Calculated properties

PBE0-D3(BJ) gives gaseous WHCl4 a d_W-H (central atom-ligand bond) of 1.673 angstrom, a d_min(W-Cl), central atom to ligand of 2.211 angstrom, a largest W-Cl separation between central W and a ligand Cl of 2.272 angstrom, an intrinsic atomic orbital partial charge on the central tungsten of 1.14 e and a Q_Bader of the central W of 2.13 e.

ωB97X-D3(BJ) gives gaseous WHCl⁺ (quartet, cation of: chlorohydridotungsten) a d(W–H) of 1.679 angstrom, a d(W–Cl) of 2.149 angstrom and a θ(Cl–W–H) of 111 deg.

ωB97X-D3(BJ) gives the gas-phase ligand-exchange reaction WF6 + AlH(CH3)2 → WHF5 + Al(CH3)2F a new W–H bond length in the first product of 1.71 angstrom, a Mayer bond order of the new W-H bond in the first product of 0.95, a Hirshfeld stockholder charge on the first product's tungsten atom of 0.91 e, a newly formed Al–F bond distance in product 2 of 1.67 angstrom, a Mayer bond order between the newly bonded Al and F atoms in the second product of 1.06 and a Hirshfeld charge of the aluminum atom in the second product of 0.65 e.

ωB97X-D3(BJ) gives gaseous WHCl4⁻ (triplet, anion of: tetrachlorohydridotungsten) a d(W–H) of 1.663 angstrom, a r(W-Cl) (center to ligand) of 2.350 angstrom, a θ_min(Cl–W–Cl) of 89 deg, a widest angle at tungsten between two W–Cl bonds of 170 deg and a θ(Cl–W–H) of 95 deg.

ωB97X-D3(BJ) gives the gas-phase ligand-exchange reaction WOF4 + AlH(CH3)2 → WH(O)F3 + Al(CH3)2F a new W–H bond length in the first product of 1.71 angstrom, a Mayer bond order of the new W-H bond in the first product of 0.94, a Hirshfeld stockholder charge on the first product's tungsten atom of 0.90 e, a newly formed Al–F bond distance in product 2 of 1.67 angstrom, a Mayer bond order between the newly bonded Al and F atoms in the second product of 1.06 and a Hirshfeld charge of the aluminum atom in the second product of 0.65 e.

ωB97X-D3(BJ) predicts that gaseous WH2Cl3⁺ (singlet, cation of: trichlorodihydridotungsten) has a r(W-H) (center to ligand) of 1.661 angstrom, a shortest center-to-ligand W-Cl distance of 2.151 angstrom, a largest W–Cl separation between centre and ligand of 2.190 angstrom, a θ_min(Cl–W–Cl) of 103 deg, a widest angle at tungsten between two W–Cl bonds of 119 deg and a Cl-W-H bond angle (min.) of 80 deg.

ωB97X-D3(BJ) gives gaseous WH2F (name: fluorodihydridotungsten) a r(W-H) (center to ligand) of 1.718 angstrom, a d(W–F) of 1.867 angstrom, a θ(F–W–H) of 118 deg and a H–W–H angle of 112 deg.

ωB97X-D3(BJ) gives gaseous WHF5⁻ (doublet, anion of: pentafluorohydridotungsten) a d(W–H) of 1.755 angstrom, a shortest center-to-ligand W-F distance of 1.861 angstrom, a largest W–F separation between centre and ligand of 1.974 angstrom, a θ_min(F–W–F) of 89 deg, a widest angle at tungsten between two W–F bonds of 177 deg and a F-W-H bond angle (min.) of 86 deg.

ωB97X-D3(BJ) gives the gas-phase insertion WH2Cp2 + SiH2 → WH(SiH3)Cp2 an internuclear distance R(W-H) of the ruptured bond in the reaction product of 3.44 angstrom, a MBO of the broken W–H bond in the product of 0.00, a W-Si distance in the product (new bond) of 2.52 angstrom, a Mayer bond order of the product's new tungsten–silicon bond of 0.95, a Si-H distance in the product (new bond) of 1.50 angstrom and a Mayer bond order of the product's new silicon–hydrogen bond of 0.93.

ωB97X-D3(BJ) predicts that the transition state of the gas-phase protolysis WH2Cp2 + HI → WHCp2I + H2 (singlet path) has a breaking tungsten–hydrogen bond distance of 2.40 angstrom, a bond order (Mayer) of the W–H bond undergoing cleavage of 0.17, a breaking hydrogen–iodine bond distance of 2.60 angstrom, a bond order (Mayer) of the H–I bond undergoing cleavage of 0.02, a bond-forming W···I distance of 3.53 angstrom and a Mayer bond order (MBO) of the W–I bond being formed of 0.48.

ωB97X-D3(BJ) gives gaseous WHF5⁺ (doublet, rearranged, cation of: pentafluorohydridotungsten) a d(W–H) of 2.938 angstrom and a shortest W–F interatomic distance of 1.796 angstrom.

ωB97X-D3(BJ) gives gaseous WH2F3⁻ (singlet, anion of: trifluorodihydridotungsten) (remark: a ground state's spin is unsure) a r(W-H) (center to ligand) of 1.718 angstrom, a shortest center-to-ligand W-F distance of 1.878 angstrom, a largest W–F separation between centre and ligand of 1.986 angstrom, a θ_min(F–W–F) of 88 deg, a widest angle at tungsten between two W–F bonds of 176 deg and a F-W-H bond angle (min.) of 91 deg.